| Formula | Symmetry | System | Theory | Remark | Result |
|---|---|---|---|---|---|
| NbMoVS$_{6}$ | - | atomically thin sheet | r2SCAN | - | ionization potential 6.0 eV |
| Pb$_{2}$SrF$_{6}$ | Immm | (001) surface plane, 18.6 Å thick | r2SCAN | - | electron affinity 1.9 eV |
| AlInScN$_{3}$ | P3m1 | neutral N monovacancy (V$_\text{N}$) (next to 3 In and 1 Sc), 48-atom simulation cell | r2SCAN | doubtful: two programs disagree under PBEsol | net spin moment of the cell 1 μB |
| In$_{2}$SiO$_{5}$ | P$\bar{1}$ | Mg atom occupying an In lattice site (Mg$_\text{In}$) (site 4 of 4), 1 of 8 replaced | LDA | doubtful: the moment doesn't fit the electron count, so bands are partly filled on this k-mesh | net spin moment of the cell 0.855 μB; largest spin moment on one atom 0.114 μB |
| W$_{4}$TaTi | Cmmm | (100) surface plane, 8.9 Å thick | HSE06 | doubtful: it includes the strain energy of another functional's geometry | surface energy 3.2 J/m² |
| ZnPdY | P$\bar{6}$2m | (10$\bar{1}$0) surface plane, 6.2 Å thick | r2SCAN | - | mean distance to the nearest neighbour 2.716 Å; distance between the film's outermost nuclei 4.755 Å; shortest distance between two atoms 2.656 Å |
| SrAg2Al3 | P6/mmm | Zn substituting for Ag, 1 in 12 | OFR2 | doubtful | density of states within about 0.4 eV of the Fermi level 0.267 states/eV per atom |
| Mn$_{5}$Te$_{4}$ | I4/m | - | OFR2 | - | density of states within about 0.4 eV of the Fermi level 0.666 states/eV per atom; spin polarisation near the Fermi level 46.54 %; largest spin moment on one atom 2.312 μB |
| ordered Hf$_{0.75}$Zr$_{0.25}$S$_{0.75}$Se$_{1.25}$ | P1 | Cl atom occupying a Se lattice site (Cl$_\text{Se}$) (site 1 of 5), 1 of 10 replaced | B3LYP | doubtful | net spin moment of the cell 0.499 μB; largest spin moment on one atom 0.089 μB |
| ordered HfZr$_{1.5}$Ti$_{0.5}$In | Fmmm | - | BEEF-vdW | - | density of states within about 0.4 eV of the Fermi level 1.041 states/eV per atom; energy of mixing from HfTi2In and HfZr2In in the P4/mmm structure 13.79 meV/atom |
| ordered Cs$_{0.5}$K$_{0.5}$MgSb$_{0.25}$As$_{0.75}$ | I4mm | - | r2SCAN | - | mean electron mass 0.19 electron masses |
| GaMn$_{2}$W | Fm$\bar{3}$m | (110) surface plane, 4.1 Å thick | PET-OMat-S (machine-learned potential) | - | surface energy 2.1 J/m² |